Computed values

## Ti2Pd2InSb (I-42d)
r2SCAN results
average QTAIM atomic volume of Ti: 11.8 Å³
average QTAIM atomic volume of Pd: 23.0 Å³
average QTAIM atomic volume of In: 22.3 Å³
average QTAIM atomic volume of Sb: 25.6 Å³

## Zr2PtGa8 (P4/mmm)
r2SCAN results
average QTAIM atomic volume of Zr: 15.0 Å³
average QTAIM atomic volume of Pt: 22.2 Å³
average QTAIM atomic volume of Ga: 17.2 Å³

## Y4Se2S (R-3m)
r2SCAN+rVV10 results
average QTAIM atomic volume of Y: 21.2 Å³
average QTAIM atomic volume of Se: 30.7 Å³
average QTAIM atomic volume of S: 26.7 Å³

## CaLaN (P3m1)
r2SCAN+rVV10 results
average QTAIM atomic volume of Ca: 22.7 Å³
average QTAIM atomic volume of La: 29.0 Å³
average QTAIM atomic volume of N: 21.5 Å³

## Y2Cu4ZnGe3 (P-4m2)
r2SCAN results
average QTAIM atomic volume of Y: 15.6 Å³
average QTAIM atomic volume of Cu: 15.0 Å³
average QTAIM atomic volume of Zn: 15.0 Å³
average QTAIM atomic volume of Ge: 19.7 Å³

## La2MnIr4Ge3 (P-4m2)
r2SCAN results
average QTAIM atomic volume of La: 20.2 Å³
average QTAIM atomic volume of Mn: 12.0 Å³
average QTAIM atomic volume of Ir: 22.4 Å³
average QTAIM atomic volume of Ge: 14.9 Å³

## Li4MgBr6 (Cc)
r2SCAN+rVV10 results
average QTAIM atomic volume of Li: 4.0 Å³
average QTAIM atomic volume of Mg: 6.4 Å³
average QTAIM atomic volume of Br: 44.1 Å³

## TlAgBeF4 (P21/m)
r2SCAN results
average QTAIM atomic volume of Tl: 25.9 Å³
average QTAIM atomic volume of Ag: 18.2 Å³
average QTAIM atomic volume of Be: 1.3 Å³
average QTAIM atomic volume of F: 13.8 Å³

## Na2Hg3S4 (Pbca)
r2SCAN results
average QTAIM atomic volume of Na: 9.8 Å³
average QTAIM atomic volume of Hg: 25.4 Å³
average QTAIM atomic volume of S: 30.2 Å³

## RbTlSiTeSe2 (C2/m)
r2SCAN+rVV10 results
average QTAIM atomic volume of Rb: 29.4 Å³
average QTAIM atomic volume of Tl: 33.4 Å³
average QTAIM atomic volume of Si: 11.4 Å³
average QTAIM atomic volume of Te: 42.5 Å³
average QTAIM atomic volume of Se: 40.6 Å³

## Ba2GaMoO6 (I4/mmm)
r2SCAN+U results
average QTAIM atomic volume of Ba: 20.4 Å³
average QTAIM atomic volume of Ga: 7.2 Å³
average QTAIM atomic volume of Mo: 9.3 Å³
average QTAIM atomic volume of O: 12.1 Å³

## ZnAlB (P-3m1)
r2SCAN results
average QTAIM atomic volume of Zn: 16.8 Å³
average QTAIM atomic volume of Al: 8.3 Å³
average QTAIM atomic volume of B: 10.9 Å³

## Mn2Pd9Al (P4/mmm)
r2SCAN results
average QTAIM atomic volume of Mn: 10.8 Å³
average QTAIM atomic volume of Pd: 16.4 Å³
average QTAIM atomic volume of Al: 7.1 Å³

## Ag9O2F14 (P1)
r2SCAN+rVV10 results
average QTAIM atomic volume of Ag: 15.4 Å³
average QTAIM atomic volume of O: 11.6 Å³
average QTAIM atomic volume of F: 12.9 Å³

## CuHg2F8 (C2/m)
r2SCAN results
average QTAIM atomic volume of Cu: 6.7 Å³
average QTAIM atomic volume of Hg: 15.8 Å³
average QTAIM atomic volume of F: 13.0 Å³

## Tl3Np2PuSe6 (C2/m)
r2SCAN+rVV10 results
average QTAIM atomic volume of Tl: 31.3 Å³
average QTAIM atomic volume of Np: 22.2 Å³
average QTAIM atomic volume of Pu: 21.8 Å³
average QTAIM atomic volume of Se: 33.3 Å³